Simulation summary

InTiAsO6 (No. 149), compare: mixture by LDA against the same mixture -> ΔE_LDA vs. competing-phase mixture -8 meV atom⁻¹
Ba5Ta2O10 (C2), compare: mixture by LDA against the same mixture -> ΔE_LDA vs. competing-phase mixture -11 meV atom⁻¹
BaAl3 (Cmcm), compare: mixture by LDA against the same mixture -> ΔE_LDA vs. competing-phase mixture 34 meV atom⁻¹
NbPS (No. 71), compare: mixture by LDA against the same mixture -> ΔE_LDA vs. competing-phase mixture 32 meV atom⁻¹
BaAl4 (I4/mmm), compare: mixture by LDA against the same mixture -> ΔE_LDA vs. competing-phase mixture -101 meV atom⁻¹
Sr3PO4N (No. 42), compare: mixture by LDA against the same mixture -> ΔE_LDA vs. competing-phase mixture 21 meV atom⁻¹
beryllium indium fluoride (BeInF3) (No. 62), compare: mixture by LDA against the same mixture -> ΔE_LDA vs. competing-phase mixture 25 meV atom⁻¹
platinum silicide (Pt5Si2) (No. 140), compare: mixture by LDA against the same mixture -> ΔE_LDA vs. competing-phase mixture 32 meV atom⁻¹
Ge2SiO6 (No. 5), compare: mixture by LDA against the same mixture -> ΔE_LDA vs. competing-phase mixture 105 meV atom⁻¹
Ca-Mg-Al compound CaMg2Al20 (No. 129), compare: mixture by LDA against the same mixture -> ΔE_LDA vs. competing-phase mixture 21 meV atom⁻¹
Nd-Cu-Al compound Nd3CuAl5 (No. 10), compare: mixture by LDA against the same mixture -> ΔE_LDA vs. competing-phase mixture 42 meV atom⁻¹
lanthanum iridium antimonide (LaIrSb) (No. 62), compare: mixture by LDA against the same mixture -> ΔE_LDA vs. competing-phase mixture 8 meV atom⁻¹